DFT results

At the r2SCAN meta-GGA level, an O atom (bonded to 1 In and 2 Ga; 2.83 Å from the defect) at an O vacancy holding two H (charge +2; as one H on metal and a hydroxyl; the missing O was bonded to 2 In and 2 Ga; nearest metals Ga at 2.0 Å, In at 2.3 Å, Ga at 2.3 Å, In at 3.0 Å and In at 3.3 Å) in amorphous indium gallium oxide with an atomic In:Ga ratio of 1:1 (remark: not checked against measurements; a learned potential made the glass; without the cell's charged background, about 0.2 eV higher per unit of positive charge; with the core hole its sign may differ) shows an initial-state O 1s core-level binding energy shift relative to the O average in the defect-free film of -0.02 eV and an initial-state oxygen 1s core-electron binding energy minus that of the same atom without the defect of 0.01 eV.

According to r2SCAN meta-GGA, an O atom (bonded to 3 In and 1 Ga; 2.91 Å from the defect) at an O vacancy (charge 0; the missing O was bonded to 1 In and 2 Ga; nearest metals In at 1.6 Å, Ga at 1.8 Å, Ga at 2.1 Å, In at 2.9 Å and In at 3.6 Å) in amorphous mixed oxide of indium, gallium and zinc in the atomic proportions 2:3:1 (remark: not checked against measurements; a learned potential made the glass; with the core hole its sign may differ) has an initial-state O 1s core-level binding energy shift relative to the O average in the defect-free film of -0.17 eV and an initial-state oxygen 1s core-electron binding energy minus that of the same atom without the defect of -0.18 eV.

According to r2SCAN meta-GGA, an O atom (bonded to 1 In, 1 Ga and 2 Zn; 3.89 Å from the defect) at an O vacancy holding two H (charge 0; as two H on metals; the missing O was bonded to 3 In and 1 Zn; nearest metals In at 2.0 Å, Zn at 2.3 Å, In at 2.5 Å, In at 2.5 Å and Zn at 2.6 Å) in amorphous In-Ga-Zn oxide (In:Ga:Zn = 2:1:3) (remark: not checked against measurements; a learned potential made the glass; with the core hole its sign may differ) has an initial-state O 1s core-level binding energy shift relative to the O average in the defect-free film of 0.63 eV and an initial-state oxygen 1s core-electron binding energy minus that of the same atom without the defect of 0.17 eV.

At the r2SCAN meta-GGA level, an O atom (bonded to 2 Ga and 1 Zn; 3.01 Å from the defect) at an O vacancy with one H 4.0 Å away (charge -1; as H on metal; the missing O was bonded to 2 In and 1 Ga; the metals nearest to the vacant site are Zn at 1.7 Å, In at 2.0 Å, In at 2.5 Å, Zn at 3.0 Å and Ga at 3.5 Å) in a-InGaZnO4 model prepared by cooling at 270 K/ps (remark: not checked against measurements; a learned potential made the glass; it may ionize in a larger cell; metals trap two of the electrons, and in HSE06 such forms are almost never as stable as charge +1; without the cell's charged background, about 0.2 eV higher per unit of positive charge; with the core hole its sign may differ) shows an initial-state O 1s core-level binding energy shift relative to the O average in the defect-free film of -0.11 eV and an initial-state oxygen 1s core-electron binding energy minus that of the same atom without the defect of -0.14 eV.